DFT results

formula, space group, system, measured, theory, computed band gap [eV]
YPt2B2C, I4/mmm, +1% uniaxial strain along [001], "unstrained YPt2B2C (LuNi2B2C type, I4/mmm): band gap 0 eV (a metal, no gap)", mBEEF, 0.00